Formula; Space group; System; Method; Result
SnAg2BaS4; No. 23; -; HSE06; "complexity factor of the holes in HSE06 1.0; hole mass in HSE06, in the lightest direction 0.37 mₑ; hole mass in HSE06, in the heaviest direction 0.82 mₑ; least vertical distance from the holes' band to the next, near its edge, in HSE06 1.63 eV; assured complexity factor of the holes in HSE06 1.0; assured density-of-states mass of the holes in HSE06 0.50 mₑ"
Cu2Al2Se3S; C2; Be on Al's site; the study of a defect in DD-RSH-CAM (with r²SCAN's lattice and size correction); "defect's acceptor level by DD-RSH-CAM, above the valence-band top 1.06 eV; defect's deepest level by DD-RSH-CAM, from the nearer band edge 1.06 eV"
Na2SrO2; P-3m1; -; HSE06; "calculated least direct gap 4.34 eV; calculated band gap with spin-orbit coupling 4.32 eV"
antiperovskite AlLa3N; -; -; r²SCAN; "density 5.73 g/cm³; energy above competing phases -65 meV/atom; cohesive energy 4.92 eV/atom; states at Fermi level 0.46 per eV per atom"
Si2Se; No. 59; -; r²SCAN; energy of formation -0.09 eV/atom
As4Se4; No. 14; -; r²SCAN; net moment 0.00 μB/atom
CaGa2O4; P21/c; Ni on Ga's site; the study of a defect (r²SCAN, against HSE06's band edges); defect's formation energy in mid-gap, under the growth that favours it 1.25 eV
(0001) AlTaHfC surface; No. 187; -; r²SCAN; surface energy 2.10 J/m2